First-principles data

We ran PBEsol on the (0001) face of hexagonal Au3Mn (space group P63/mmc) (4.7 Å film) (remark: not the ground state) and found that its density of states within about 0.2 eV of the Fermi energy is 0.355 states/eV per atom and its largest on-site spin moment is 4.239 Bohr magnetons.
We ran HSE06+D3(BJ) on a free-standing 2D crystal of monoclinic Zr2Hf2S5Te3 (space group Pm) (2 layers) and found that its density of states within about 0.2 eV of the Fermi energy is 0.082 states/eV per atom.
We ran HSE06 on the (11-20) face of trigonal In3Pd2 (space group P-3m1) (4.5 Å film) (remark: doubtful) and found that its density of states within about 0.2 eV of the Fermi energy is 0.293 states/eV per atom.
When a slab model of the (11-20) surface of AuLaGe (about 9 Å thick (on the ordered crystal's own axes), with Cu for the outermost Au) is calculated with HISS, the density of states within about 0.2 eV of the Fermi energy is 0.370 states/eV per atom.
When Ti3Cu2Ga (space group P4/mmm) is calculated with optB86b-vdW, the density of states within about 0.2 eV of the Fermi energy is 1.024 states/eV per atom.
We ran MGGAC on monoclinic PdY2Ge (space group P21/m) and found that its density of states within about 0.2 eV of the Fermi energy is 0.190 states/eV per atom.
When the (100) face of monoclinic CoSc5 (space group C2/m) (15.2 Å film) is calculated with r2SCAN+rVV10, the density of states within about 0.2 eV of the Fermi energy is 1.263 states/eV per atom.
When tetragonal SnRuSc2 (space group P4/mmm) is calculated with LDA (remark: doubtful), the density of states within about 0.2 eV of the Fermi energy is 0.349 states/eV per atom.
When the (10-10) face of hexagonal Co3FeSc2 (space group P63/mmc) (12.6 Å film) is calculated with HSE06, the density of states within about 0.2 eV of the Fermi energy is 0.274 states/eV per atom, the spin polarization near the Fermi level is 31.36 % and the largest on-site spin moment is 2.973 Bohr magnetons.
When the (11-20) face of trigonal NbTaHf (space group P3m1) (9.4 Å film) is calculated with r²SCAN, the density of states within about 0.2 eV of the Fermi energy is 1.275 states/eV per atom.
We ran LDA on a (10-10) film of MgLaCu2 (about 8 Å thick, with Co for the outermost Cu) and found that its density of states within about 0.2 eV of the Fermi energy is 0.862 states/eV per atom, its spin polarization near the Fermi level is -8.89 % and its largest on-site spin moment is 0.495 Bohr magnetons.
When the (110) face of monoclinic Sn4Ni2Pd (space group C2/m) (7.8 Å film) is calculated with r2SCAN+rVV10, the density of states within about 0.2 eV of the Fermi energy is 0.586 states/eV per atom.
When a free-standing 2D crystal of rhombohedral AgSb2Te4 (space group R-3m) (2 layers) is calculated with HSE06+D3(BJ), the density of states within about 0.2 eV of the Fermi energy is 0.392 states/eV per atom.
When the (0001) face of rhombohedral Pt3Te8 (space group R-3) (7.2 Å film) is calculated with r²SCAN, the density of states within about 0.2 eV of the Fermi energy is 0.393 states/eV per atom.
When the (100) face of orthorhombic Al2GaPdLa (space group Imm2) (8.6 Å film) is calculated with BEEF-vdW, the density of states within about 0.2 eV of the Fermi energy is 0.685 states/eV per atom.
We ran r²SCAN on the (100) surface of LiRaAgAs2 (space group I-4m2) (6.9 Å film) and found that its density of states within about 0.2 eV of the Fermi energy is 0.240 states/eV per atom.
When RhPt5Pd4 (space group P4/mmm) is calculated with vdW-DF-C09, the density of states within about 0.2 eV of the Fermi energy is 1.861 states/eV per atom.
We ran r2SCAN+rVV10 on the (001) face of cubic Mn4GeS8 (space group F-43m) (4.6 Å film) and found that its density of states within about 0.2 eV of the Fermi energy is 0.332 states/eV per atom, its spin polarization near the Fermi level is 86.74 % and its largest on-site spin moment is 3.854 Bohr magnetons.
We ran r²SCAN on orthorhombic IrHf2Si2 (space group Immm) and found that its density of states within about 0.2 eV of the Fermi energy is 0.500 states/eV per atom.
When the (11-20) face of hexagonal InZr2 (space group P63/mmc) (10.0 Å film) is calculated with LDA, the density of states within about 0.2 eV of the Fermi energy is 1.287 states/eV per atom.
We ran r2SCAN+rVV10 on the (110) face of tetragonal AgRuScY (space group P4mm) (7.0 Å film) and found that its density of states within about 0.2 eV of the Fermi energy is 0.710 states/eV per atom.
When a slab model of the (100) surface of PdRhBaSb2 (about 9 Å thick (on the ordered crystal's own axes), with Ir for the outermost Rh) is calculated with LDA, the density of states within about 0.2 eV of the Fermi energy is 0.687 states/eV per atom.
When the (11-20) face of rhombohedral NiTaSi (space group R-3m) (7.7 Å film) is calculated with r²SCAN, the density of states within about 0.2 eV of the Fermi energy is 0.718 states/eV per atom.
We ran PBEsol on the (110) face of orthorhombic MoV2Si (space group Ama2) (7.7 Å film) and found that its density of states within about 0.2 eV of the Fermi energy is 0.942 states/eV per atom.
We ran MS-B86bl on the (11-20) face of hexagonal AlAuTi (space group P-6m2) (6.5 Å film) and found that its density of states within about 0.2 eV of the Fermi energy is 1.063 states/eV per atom.
We ran r²SCAN on the (110) surface of Zr4FeGa (space group P4/mcc) (9.1 Å film) and found that its density of states within about 0.2 eV of the Fermi energy is 0.818 states/eV per atom.
We ran r2SCAN+SOC on the (11-20) face of hexagonal Au2Nb (space group P6/mmm) (9.2 Å film) and found that its density of states within about 0.2 eV of the Fermi energy is 0.889 states/eV per atom.
We ran HSE06 on the (010) face of orthorhombic PtBa2Si (space group Amm2) (10.1 Å film) and found that its density of states within about 0.2 eV of the Fermi energy is 0.596 states/eV per atom.
We ran HISS+SOC on the (110) surface of TiIrCuAl (space group F-43m) (6.4 Å film) and found that its density of states within about 0.2 eV of the Fermi energy is 0.374 states/eV per atom.
When the (101) surface of Zr2Ge (space group I4/mcm) (4.2 Å film) is calculated with PBEsol, the density of states within about 0.2 eV of the Fermi energy is 1.172 states/eV per atom.
We ran PBEsol on the (100) face of tetragonal FeVTa6 (space group I4/mmm) (4.5 Å film) and found that its density of states within about 0.2 eV of the Fermi energy is 1.463 states/eV per atom.
When a free-standing 2D crystal of hexagonal TaTe2 (space group P-6m2) (1 layer) is calculated with r2SCAN+D3(BJ), the density of states within about 0.2 eV of the Fermi energy is 0.875 states/eV per atom.